Formula, Symmetry, System, Theory, Remark, Result
Ca3AgHf3F20, P63/m, "gap: HSE06, wavelength: 589, thickness: 500", "an independent-particle absorption spectrum (r2SCAN, shifted to HSE06's gap)", -, computed height of the onset of absorption above the band gap 0.01 eV; refractive index at 589 nm 1.72; birefringence at 589 nm 0.621
orthorhombic CaBi₂O₅(021) slab, "Pbca, No. 61", -, r2SCAN+rVV10, may be polar, surface energy 1.03 J/m2